According to PET-MAD-S 1.6 (machine-learned potential), tetragonal Ga$_7$N$_5$P$_2$ (I$\bar{4}$m2) has a lowest ω$_{opt}$(Γ) (< 0 if imaginary) of 68.93 1/cm.
According to DFT (r2SCAN), LaNiAs2 (P4/nmm) (-1% biaxial strain in the (001) plane) has a relative change in the (001) interplanar spacing of 1.160 %.
According to DFT (r2SCAN), tetragonal MnFeIr$_2$Co$_2$In$_2$ (P$\bar{4}$m2) has a N(E) within ~0.2 eV of E$_F$ of 0.458 states/eV per atom, a spin polarisation of the electronic states near the Fermi level of -19.74 % and a highest spin magnetic moment among all atomic sites of 3.706 Bohr magnetons.
At the PET-OMat-S (machine-learned potential) level, AuBe5-type UNi$_5$ (+3% biaxial strain in the (111) plane) (remark: without LO-TO splitting) shows a highest-frequency Γ mode without LO–TO splitting of 377 1/cm.
According to DFT (LDA), CTe2 (P42/mnm) (remark: without LO-TO splitting) has a highest-frequency Γ mode without LO–TO splitting of 1100 1/cm.
At the RPA@r2SCAN level, orthorhombic NbZrB$_2$ (Amm2) shows a ΔE$_f$ of -0.78 eV/atom.
According to DFT (r2SCAN), monoclinic Ca$_4$PtAg (C2/c) (+1.6% biaxial strain in the (001) plane) has a cell volume per atom of 30.7 Å³ per atom.
According to DFT (LDA), orthorhombic Ag$_2$Cu$_4$Pt (Imm2) (+3.6% uniaxial strain along [100]) has a computed energy gap of 0.00 eV.